Calculated properties

With r²SCAN+rVV10, we obtain for bis(dimethylamino)dimethylsilane adsorbed on bare Cu(111) (0.88 nm² cell) a change in the cell's dipole moment on adsorption (positive if its positive end points outward) of 0.92 e Å, a change in work function on adsorption of -1.89 eV, a zero-point correction to the adsorption energy of 0.04 eV and a harmonic entropy of adsorption (250 °C, 1 bar) of -223 J/(mol K). Calculations on an O atom (bonded to 1 In, 1 Ga and 1 Zn; 3.43 Å from the defect) at interstitial H (charge -1; as a hydroxyl; nearest metals Zn at 2.1 Å, Ga at 2.3 Å, Ga at 2.5 Å, In at 2.9 Å and In at 3.2 Å) in non-crystalline InGaZnO4 formed by cooling at 270 kelvin per picosecond with r2SCAN meta-GGA (remark: such values missed their lab check; a learned potential made the glass; metals trap two of the electrons, and in HSE06 such forms are almost never as stable as charge +1; includes a lasting rearrangement of the glass) yield a quadrupole coupling C_Q of ¹⁷O of 6.26 MHz and a field-gradient asymmetry η of 0.42. With transition-state theory on HSE06-D3(BJ)//r²SCAN+rVV10, we obtain for the reaction AsH3(g) → AsH2* + H* (dissociative adsorption; AsH2 goes to the Si atom and H to the Ge atom) at the two atoms of one dimer (bare Si and bare Ge) on clean Si0.75Ge0.25(001)-(2×1) surface of a layer commensurate with the silicon lattice (−1.0% in-plane strain) (in-plane supercell area 2.36 nm²) (remark: r2SCAN+rVV10 missed its lab check on barriers; one random arrangement of the alloy) a log10 of the rate of crossing the barrier in s⁻¹ (from the gas at 1 Torr, per free site, 600 °C) of 4.2, a log10 of the rate of crossing the barrier in s⁻¹ (from the gas at 1 Torr, per free site, 800 °C) of 3.9, a log10 of the rate of crossing the barrier in s⁻¹ (from the gas at 1 Torr, per free site, 1000 °C) of 3.8, a log10 of the rate constant of crossing the barrier in s⁻¹ (from the adsorbed state, 400 °C) of 6.9, a log10 of the rate constant of crossing the barrier in s⁻¹ (from the adsorbed state, 600 °C) of 8.2 and a log10 of the rate constant of crossing the barrier in s⁻¹ (from the adsorbed state, 800 °C) of 9.0. Calculations on the polar dissociation of an isolated RhHCl2 molecule by electron impact to isomerized RhHCl⁺ and Cl⁻ with ωB97M-V//ωB97X-D3(BJ) (remark: not checked against measurements; unsure, as CCSD(T) disagrees; a ground state's spin is unsure) yield a thermochemical threshold energy at 0 K of 7.12 eV. Calculations on the gas-phase dissociative electron attachment e⁻ + GaH(OiPr) → Ga(OiPr) + H⁻ with CCSD(T)//ωB97X-D3(BJ) (remark: not checked against measurements) yield a thermochemical threshold energy at 0 K of 0.28 eV. Calculations on an O vacancy in amorphous In-Ga-Zn oxide (In:Ga:Zn = 2:1:1) (171-atom sample no. 2, Fermi level at the conduction band minimum, against ½O2) with HISS (remark: a learned potential made the glass; not checked against measurements; corrected for the glass's own relaxation) yield a lowest formation energy plus long-range migration barrier (charge +2) of 3.85 eV. With HSE06 + Boltzmann transport with a constant mean free path, we obtain for Al3Ni2Y (P6/mmm, No. 191) (r²SCAN geometry) (remark: not checked against measurements) a transverse orbital magnetoresistance Δρ/ρ (averaged over three axes, with field times mean free path at 100 T nm) of 5.7 %, a transverse orbital magnetoresistance Δρ/ρ (averaged over three axes, with field times mean free path at 1000 T nm) of 96 %, a longitudinal orbital magnetoresistance Δρ/ρ (averaged over three axes, with field times mean free path at 100 T nm) of 2.5 % and a longitudinal orbital magnetoresistance Δρ/ρ (averaged over three axes, with field times mean free path at 1000 T nm) of 28 %. Calculations on the reaction WCl5 → WCl4* + Cl* on amorphous SiO2 with 4.1 OH per nm² (1.45 nm² cell, gas at 10 Pa) with transition-state theory on HSE06-D3(BJ)//r²SCAN+rVV10 (remark: r2SCAN+rVV10 missed its lab check on sticking probabilities; one patch of a glass that a learned potential made; the slab has a lower form; with estimated vibrations) yield a log10 of the net rate per site in s⁻¹, ignoring competing reactions (150 °C) of -22.9, a log10 of the net rate per site in s⁻¹, ignoring competing reactions (250 °C) of -18.6, a log10 of the net rate per site in s⁻¹, ignoring competing reactions (350 °C) of -15.6 and a log10 of the net rate per site in s⁻¹, ignoring competing reactions (450 °C) of -13.5. With harmonic transition-state theory on rev-vdW-DF2, we obtain for the reaction SiH3I* → SiH3* + I* on Si-terminated C54-TiSi2(111) (remark: this method missed its lab check on barriers; it probably has a faster way to split) a log10 of the backward rate constant in s⁻¹ (300 °C, per site at unit coverages) of 4.7 and a log10 of the reaction probability per collision from the gas (300 °C) of -2.4. Calculations on diffusion of the Mg_Co-v_Co complex in α-cobalt metal (path: the lowest for long-range travel) with DFT (PBEsol) yield a migration barrier of 1.18 eV. Calculations on the gas-phase reaction MoOF4 + Si(OOH)(OSiH3)3 → MoO(OOSi(OSiH3)3)F3 + HF (second reactant: a molecular model of a hydroperoxide; surface modeled: silica) with transition-state theory with Eckart tunneling on PW6B95-D3(BJ)//ωB97X-D3(BJ) (remark: not checked against measurements; another of the model's groups binds in the highest saddle, which may lie too low) yield a log10 of the rate constant in cm³ molecule⁻¹ s⁻¹ (100 °C, high-pressure limit) of -20.4, a log10 of the rate constant in cm³ molecule⁻¹ s⁻¹ (200 °C, high-pressure limit) of -19.7, a log10 of the rate constant in cm³ molecule⁻¹ s⁻¹ (300 °C, high-pressure limit) of -19.2 and a log10 of the rate constant in cm³ molecule⁻¹ s⁻¹ (400 °C, high-pressure limit) of -18.8. With detailed balance with unit sticking on optB88-vdW//rev-vdW-DF2, we obtain for adsorbed HCHO on Rh(111) (remark: the same calculation in rev-vdW-DF2 missed its lab check on binding energies) a log10 of the desorption rate constant in s⁻¹ (200 °C) of 6.2, a log10 of the desorption rate constant in s⁻¹ (300 °C) of 8.1 and a log10 of the desorption rate constant in s⁻¹ (400 °C) of 9.4. Calculations on Fe adatom (single atom) on defect-free freestanding graphene with HSE06+rVV10 on r²SCAN+rVV10 geometries (remark: not checked against measurements; assumes that the spin changes freely) yield a barrier to pass through the sheet from where it lands of 8.39 eV. With r²SCAN ΔSCF on r²SCAN+rVV10 geometries, we obtain for an F atom (bonded to Mo, and to Hf of the surface; one of 3 alike) of intact adsorbed MoF6 on hydroxylated (-111) surface of monoclinic HfO2 with 2.3 terminal and 2.3 bridging OH groups per nm² (0.76 nm⁻² coverage) (remark: its lab check passed, but had no case like this; partly dissociated, with a bond stretched by over 18%) a core-level F 1s binding energy (from the vacuum level of the adsorbate-free surface, calibrated to one measured line) of 690.00 eV. Calculations on an O atom (bonded to 3 In and 1 Zn; 2.88 Å from the defect) at an O vacancy (charge 0; the missing O was bonded to 4 In; nearest metals In at 1.8 Å, In at 2.0 Å, In at 2.8 Å, In at 2.8 Å and In at 3.7 Å) in amorphous oxide of In and Zn in the atomic ratio 5:1 with LAK on r²SCAN geometries (remark: such values missed their lab check; a learned potential made the glass; the structure isn't a minimum in HSE06; it may ionize in a larger cell; includes a lasting rearrangement of the glass) yield a quadrupole coupling C_Q of ¹⁷O of 4.80 MHz. Calculations on Na on a lattice site in cubic diamond (carbon) (charge state 0, 3 unpaired spins) with HSE06 (partly with r²SCAN force constants) + T-matrix and Boltzmann transport (remark: the same calculation in r2SCAN missed its lab check; leaves out scattering by the defect's spin or reorientation; from a small supercell, whose images affect the defect strongly; rough, as an atom is too loosely held to be harmonic) yield a lattice thermal conductivity at 300 K (1e17 defects/cm³) of 2580 W/(m K), a lattice thermal conductivity at 300 K (1e18 defects/cm³) of 2440 W/(m K), a lattice thermal conductivity at 300 K (1e19 defects/cm³) of 1750 W/(m K) and a lattice thermal conductivity at 300 K (1e20 defects/cm³) of 595 W/(m K). Calculations on Ni in an interstitial position in zirconium (P6_3/mmc, No. 194) with RPBE on r²SCAN geometries (remark: not checked against measurements) yield a solution energy (against bulk Ni) of 0.70 eV. With PBE0-D3(BJ)//ωB97X-D3(BJ), we obtain for the gas-phase reaction e + Si(SiH3)Cl2 → SiH3⁺ + SiCl2 + 2e (remark: not checked against measurements) a thermochemical threshold energy at 0 K of 9.92 eV. Calculations on the SiH2 adsorbate on the Co/Si-terminated CoSi(100) facet with rev-vdW-DF2 yield a net Bader charge on the adsorbate of 0.16 e, a work function change on adsorption (one adsorbate per 1.17 nm²) of -0.12 eV and a highest harmonic wavenumber of the adsorbate of 2161 cm-1. Calculations on the initial uptake of methoxo(methyl)bis(methylcyclopentadienyl)hafnium after the inhibitor acetylacetone (enol) (100 Pa; a layer with a one-molecule gap in each cell wherever it stays) on pristine Cu(111) compared to a-SiO2 with a surface OH density of 4.1 per nm² (P_prec = 10 Pa) with transition-state theory on r²SCAN+rVV10 (no better than guessing on published processes) (remark: this method missed its lab check on sticking probabilities; first steps on ideal surfaces, not a film's selectivity; one patch of a glass that a learned potential made; the limits are for a further step that takes 1 s or no time; the reference surface relaxed to a lower form; the slab has a lower form; this approach missed its lab check on selectivity; uptake on Cu(111) is rough) yield a lower limit of log10 of the uptake rate on Cu(111) over that on SiO2 (150 °C) of -12.6, a lower limit of log10 of the uptake rate on Cu(111) over that on SiO2 (250 °C) of -13.1, a lower limit of log10 of the uptake rate on Cu(111) over that on SiO2 (350 °C) of -12.9, a upper limit of log10 of the uptake rate on Cu(111) over that on SiO2 (150 °C) of -9.6, a upper limit of log10 of the uptake rate on Cu(111) over that on SiO2 (250 °C) of -8.4 and a upper limit of log10 of the uptake rate on Cu(111) over that on SiO2 (350 °C) of -7.0. With LAK + Landauer transport, we obtain for the hcp Ru(0001) / I4/mmm Pt2Si(112) junction (bottom-to-top order, commensurate at 15:4 surface unit cells, ≤1.9% strain, close-packed directions aligned) (remark: the same calculation in r2SCAN missed its lab check on sharp joins of pure metals; an idealized interface) a specific resistance of 1.60 fΩ m², a mean electron reflection probability (incident from the lower Ru) of 77.0 %, a mean electron reflection probability (incident from the upper Pt2Si) of 49.1 % and a Landauer conductance per area of 0.3942 ×10¹⁵ S/m². With r²SCAN+rVV10, we obtain for an unsupported (110) nanosheet of 6 cation layers taken from the Pbcn polymorph of TiO2 (isostructural with α-PbO2) (indices based on a 4.5 × 5.5 × 4.9 Å unit cell, bare surfaces) (remark: not checked against measurements; the k-mesh can miss a band edge) an electron affinity (from the bulk band edge, mean of both faces) of 4.46 eV. With HSE06 hybrid DFT, we obtain for an O interstitial in hexagonal lanthanum(III) oxide (P-3m1, No. 164) (charge -1, spin 1/2, about C2h symmetry, nucleus: La with 7 O at 2.27 to 2.80 Å, 4.89 Å from the atom with the most spin, mean of 4 alike) (remark: this charge is never the stable one) a net spin on the atom (in its Voronoi cell) of 0.000 electrons. With HSE06 + Boltzmann transport with a constant relaxation time, we obtain for B2 CdSc (Pm-3m, No. 221) (r²SCAN geometry) (remark: the same calculation in r2SCAN missed its lab check on Hall coefficients for a constant mean free path) an ordinary weak-field Hall coefficient at 295 K (negative if electron-like) of 1.13 ×10⁻¹⁰ m³/C. With PBEsol ΔSCF on r²SCAN+rVV10 geometries, we obtain for a surface N atom (bonded to 2 H and Si, and to Hf of the adsorbate; donating an H bond to N; 0.1 Å below the adsorbate-free surface's top heavy atom; one of 3 alike) beside the adsorbed product of the step Hf-N-H* + SiH2Cl2 → Hf-N-SiH2Cl* + HCl (earlier: HfCl4 binds at N-H and loses Cl as HCl, then NH3 replaces the grafted group's Cl with NH2, releasing HCl (three times)) on β-Si3N4(0001) with 6.0 NH2 and 6.0 NH per nm² (coverage 0.67 per nm²) (remark: its lab check passed, but had no case like this; the product may have lower forms) a core-level N 1s binding energy (from the vacuum level of the adsorbate-free surface, calibrated to one measured line) of 402.38 eV and a core-level N 1s binding-energy shift (relative to the substrate's own line) of 1.83 eV. With ωB97M-V/SMD//B3LYP-D4, we obtain for Ge–H bond cleavage in GeH3-H by HF in aqueous solution (3 additional explicit water molecules, 1 M etchant, direct pathway without adduct formation) (remark: this method missed its lab check; the change with temperature is unreliable; ωB97M-V's barriers for Ge and SiGe are far above those from measured etch rates) a Gibbs energy barrier at 80 °C (largest rise from the reactants or any minimum reached first) of 150.3 kJ/mol and a log10 of the Eyring rate per bond in s⁻¹ (80 °C, 1 mol/L of etchant) of -9.4. Calculations on the vapor-phase ligand metathesis of MoOF4 with SiH2Cl2 giving MoOClF3 and SiH2ClF with PBE0-D3(BJ)//ωB97X-D3(BJ) (remark: not checked against measurements) yield a reaction enthalpy at 298 K of -23.8 kJ/mol. Calculations on the reaction O(surface) + F2(g) → 2 F(surface) + 1/2 O2(g) on fluorinated α-Al2O3(0001), with 15.3 bridging F per nm², after replacing 0.7 O per nm² by 2 F each (1.37 nm² cell) with HSE06//r²SCAN+rVV10 (remark: not checked against measurements; a rebuilt layer, which a real surface needn't reach) yield a mean reaction energy (from zero up to this coverage) of -3.23 eV. With r2SCAN meta-GGA, we obtain for O vacancy in amorphous Ta2O5 stack with TiN(001) electrodes and 5.2 extra O per nm² (site in the amorphous Ta2O5 film with 3 Ta bonds, 6.2 Å from the electrode's outermost plane at interface 1, 8.6×10¹³ cm⁻²) (remark: one site in one model; includes a wider rearrangement of the stack; a lone defect's would differ; not checked against measurements) a formation energy at the electrode's Fermi level (against O2 molecules) of 3.09 eV, a scavenging energy to move this site's O into the electrode (negative if favourable) (on an inner site of the electrode's N, which is pushed towards the interface or into it) of 3.26 eV, a scavenging energy to move this site's O into the electrode (negative if favourable) (in a vacancy of N that the electrode already has) of -1.63 eV and an energy to move this site's O to the nearer interface (negative if favourable) of 1.60 eV. Calculations on an O atom (bonded to 1 In, 1 Ga and 2 Zn; to 1 In, 1 Ga and 1 Zn without the defect; 3.45 Å from the defect) at interstitial H (charge +1; as a hydroxyl; nearest metals Zn at 2.5 Å, Zn at 2.5 Å, Zn at 2.5 Å, In at 2.6 Å and Zn at 3.1 Å) in amorphous InGaZnO_x (In/Ga/Zn molar ratio 1/3/6) with r2SCAN meta-GGA (remark: not checked against measurements; a learned potential made the glass; without the cell's charged background, about 0.2 eV higher per unit of positive charge; with the core hole its sign may differ) yield an initial-state O 1s binding-energy shift (relative to its element's mean in the defect-free film) of 0.18 eV and an initial-state O 1s binding-energy shift (relative to the same atom without the defect) of 0.19 eV. Calculations on an In atom (neighbours O at 2.11, 2.14, 2.15 and 2.30 Å; nearest metal Ga at 2.97 Å; 1.7 Å from the defect) with the most spin in its sphere at an O vacancy (charge +1; the missing O was bonded to 2 In and 1 Ga; nearest metals In at 1.7 Å, In at 2.1 Å, Ga at 2.1 Å, Ga at 3.2 Å and Zn at 3.4 Å) in amorphous InGaZnO_x (In/Ga/Zn molar ratio 2/1/2) with r2SCAN meta-GGA (remark: not checked against measurements; a learned potential made the glass; it may ionize in a larger cell; this method's Ga and In couplings were 30 to 70% too small in two measured radicals; the isotropic part lacks core polarization; this form is never the stable one in HSE06) yield an isotropic ¹¹⁵In hyperfine coupling of 2494 MHz, a principal ¹¹⁵In hyperfine value (smallest in size) of 2427 MHz, a principal ¹¹⁵In hyperfine value (middle in size) of 2434 MHz and a principal ¹¹⁵In hyperfine value (largest in size) of 2622 MHz. Calculations on scandium-doped Hf0.5Zr0.5O2 in the polar Pca2_1 phase, Sc on 6.25% of cation sites with compensating V_O on 1.56% of O sites ((111) epitaxial film, biaxial strain of +1%, alloy modelled by one Hf15Zr15Sc2O63 SQS, spatially uniform switching via a tetragonal structure) with DFT (PBEsol) (remark: the same calculation in r2SCAN+rVV10 missed its lab check; real films switch at far lower fields) yield an intrinsic coercive field from the path's steepest slope (forward) of 11.2 MV/cm and an intrinsic coercive field from the path's steepest slope (backward) of 10.5 MV/cm.